DFT (r2SCAN) predicts that monoclinic Al3YN4 (space group Cm, monoclinic) has an elastic stiffness constant C46 of -4.3 GPa.
DFT (r2SCAN) gives tetragonal Pt2Hf2Ca (space group I4/mmm, tetragonal) a cell volume per atom of 22.6 Å^3/atom.
DFT (r2SCAN) predicts that rhombohedral IrFe3Si4 (space group R3, rhombohedral) has a plasma frequency of 1.76 eV, a square root of the mean-square Fermi velocity of 1.66 ×10⁵ m/s, a product of electrical resistivity ρ and carrier mean free path λ of 29.5 ×10⁻¹⁶ Ω m², a lowest Drude plasma frequency of 1.71 eV, a plasma frequency along the direction where it is highest of 1.79 eV and an electrical resistivity times electron mean free path (ρ·λ) for transport along the best axis of 29.3 ×10⁻¹⁶ Ω m².
DFT (r2SCAN) gives orthorhombic SnCu5Sc12 (space group Immm, orthorhombic) a Sn 5p PDOS per atom integrated over occupied states of 3.6 and a centroid of the occupied Sn 5p PDOS (EF = 0) of -2.58 eV.
r2SCAN+rVV10 predicts that tetragonal ReTeSCl4 (space group I-4, tetragonal) has a formation energy from the elements of -0.81 eV/atom.
DFT (r2SCAN) predicts that orthorhombic Sn4Y3Ca3 (space group Amm2, orthorhombic) has an interband imaginary permittivity ε″ at 0.5 eV of 26, an interband imaginary permittivity ε″ at 0.75 eV of 23, an interband imaginary permittivity ε″ at 1 eV of 18, an interband imaginary permittivity ε″ at 1.25 eV of 15, an interband imaginary permittivity ε″ at 1.5 eV of 20 and an interband imaginary permittivity ε″ at 2 eV of 17.
DFT (r2SCAN) gives BaMgBe2Cl8 (space group R-3) a ΔE(VB1–VB2) of 0.00 eV.
DFT (r2SCAN) gives monoclinic ZnAu2Cu6 (space group C2/m, monoclinic) an interband imaginary permittivity ε″ at 3 eV of 7.8 and an interband imaginary permittivity ε″ at 5 eV of 5.1.
r2SCAN with spin–orbit coupling gives RbScCr2O8 (space group C2/m) a valence-band spin-splitting energy of 0.00 meV, a valence-band linear Rashba/Dresselhaus spin-splitting coefficient of 0.00 eV Å, a conduction-band spin splitting of 0.00 meV and a conduction-band spin-splitting constant α of 0.00 eV Å.
DFT (r2SCAN) gives monoclinic In2Au6Pd (space group C2/m, monoclinic) a principal component of the electric field gradient at the palladium site of -5.54 ×10²¹ V/m², an asymmetry parameter of the electric field gradient at Pd of 0.03, a Pd quadrupolar coupling constant CQ (absolute value) of 88.4 MHz, a highest-frequency Pd NQR line of 26.5 MHz, a principal component of the electric field gradient at the indium site of -2.04 ×10²¹ V/m² and an asymmetry parameter of the electric field gradient at In of 0.41.
DFT (r2SCAN) predicts that rhombohedral ordered MgHf0.5Ti0.5 (space group R3m, rhombohedral) has a worst-axis resistivity scaling figure of merit ρ0 × λ of 51.9 ×10⁻¹⁶ Ω m².
DFT (r2SCAN) gives orthorhombic Al3Ni3Er5Ge4 (space group Pmmn, orthorhombic) an avg. Im ε_inter for λ from 800 to 2500 nm of 28.